{"compound": "a parallel bilayer of MoSi2N4 sliding from AbBcBbA BcCaCcB to AbBcBbA CaAbAaC stacking", "system": "under a vertical pressure of 1 GPa, sites lettered from the bottom, anions in capitals", "method": "rev-vdW-DF2", "remark": "the same calculation in r2SCAN+rVV10 missed its lab check", "shear domain wall width (Frenkel-Kontorova model) [nm]": 6.41}